* P6322 Ni3N(11-21) on I-42d CuBSe2(101): r2SCAN+rVV10 closest atomic contact across the interface 2.29 Å, interface dipole potential 0.562 eV
* trigonal PtSe<sub>2</sub>(0001)/tetragonal SnO<sub>2</sub>(110), fit 2: r2SCAN+rVV10 closest atomic contact across the interface 2.69 Å, interface dipole potential -1.06 eV
* tetragonal SrGa<sub>4</sub>(101)/rhombohedral RbHoS<sub>2</sub>(10-14): r2SCAN+rVV10 closest atomic contact across the interface 2.37 Å, interface dipole potential 1.49 eV
* P63/mmc Ru(0001) on P42/nmc ZrO2(101): r2SCAN+rVV10 closest atomic contact across the interface 2.09 Å, interface dipole potential 0.602 eV
* P-3m1 ZrS2(0001) on Fd-3m Si(111): r2SCAN+rVV10 closest atomic contact across the interface 2.20 Å
* β-Lu<sub>2</sub>Si<sub>2</sub>O<sub>7</sub>(110)/orthorhombic Sr<sub>3</sub>P<sub>4</sub>(100): r2SCAN+rVV10 closest atomic contact across the interface 2.52 Å
* Fm-3m Ac(100) on Pnnm RuP2(101): r2SCAN+rVV10 closest atomic contact across the interface 2.86 Å, interface dipole potential -2.38 eV
* bcc Ta(100)/orthorhombic SrCO<sub>3</sub>(101): r2SCAN+rVV10 closest atomic contact across the interface 2.19 Å, interface dipole potential 2.18 eV
* fcc Ag(100)/tetragonal CaHI(001), fit 2: r2SCAN+rVV10 closest atomic contact across the interface 3.07 Å, interface dipole potential 0.761 eV
* fcc Pd(111)/hexagonal AlN(11-20): r2SCAN+rVV10 closest atomic contact across the interface 2.10 Å, interface dipole potential 0.701 eV
* P63/mmc Ti2AlC(0001) on Pn-3m SiC2N4(111): r2SCAN+rVV10 closest atomic contact across the interface 2.07 Å
* tetragonal PrOI(001)/cubic Si(100), fit 2: r2SCAN+rVV10 closest atomic contact across the interface 3.29 Å, interface dipole potential -0.483 eV
* cubic YP(100)/rhombohedral KLaTe<sub>2</sub>(11-20), fit 2: r2SCAN+rVV10 closest atomic contact across the interface 3.11 Å, interface dipole potential 0.321 eV
* Fm-3m Cu(100) on I41/a HfGeO4(001): r2SCAN+rVV10 closest atomic contact across the interface 2.06 Å, interface dipole potential 0.587 eV
* hexagonal BaAg<sub>5</sub>(11-21)/α-SnWO<sub>4</sub>(010): r2SCAN+rVV10 closest atomic contact across the interface 2.48 Å, interface dipole potential -0.629 eV
* orthorhombic PdP<sub>2</sub>O<sub>6</sub>(010)/cubic BaZrO<sub>3</sub>(100): r2SCAN+rVV10 closest atomic contact across the interface 2.24 Å
* cubic Ca(100)/trigonal CaZn<sub>2</sub>As<sub>2</sub>(10-11): r2SCAN+rVV10 closest atomic contact across the interface 2.88 Å, interface dipole potential -0.640 eV
* P63/mmc Hf(0001) on Fm-3m Be2C(111): r2SCAN+rVV10 closest atomic contact across the interface 2.49 Å, interface dipole potential 1.38 eV
* cubic LaNi<sub>2</sub>(111)/InSe(0001) (P-6m2): r2SCAN+rVV10 closest atomic contact across the interface 2.29 Å
* hexagonal Zr(10-10)/tetragonal Zr<sub>3</sub>GeO<sub>8</sub>(001): r2SCAN+rVV10 closest atomic contact across the interface 2.08 Å, interface dipole potential -0.433 eV
* tetragonal MoSi<sub>2</sub>(001)/hexagonal MoTe<sub>2</sub>(0001): r2SCAN+rVV10 closest atomic contact across the interface 2.80 Å, interface dipole potential 0.396 eV
* bcc Ta(110)/tetragonal SrS<sub>2</sub>(001): r2SCAN+rVV10 closest atomic contact across the interface 2.43 Å, interface dipole potential -0.0978 eV
* hexagonal Mg(10-10)/trigonal BaMg<sub>2</sub>As<sub>2</sub>(10-11): r2SCAN+rVV10 closest atomic contact across the interface 2.74 Å, interface dipole potential 0.968 eV
* Im-3m Fe(111) on Pnma SrZnO2(001): r2SCAN+rVV10 closest atomic contact across the interface 1.86 Å, interface dipole potential -0.190 eV